Simulation summary

When the aqueous half-reaction [Cu(HO2)(H2O2)(O2)(H2O)] + e⁻ ⇌ [Cu(HO2)3(H2O)]⁻ (ligand, in any protonation state: peroxide) is calculated with r2SCAN-D4/SMD//B3LYP-D4 with no outer waters and a literature proton hydration energy (remark: the same calculation in ωB97M-V/SMD missed its lab check; the method's mean absolute error on like measurements is 0.26 V; a ligand is largely a radical, so the oxidation state is only formal), the E⁰ vs. standard hydrogen electrode is 0.27 V.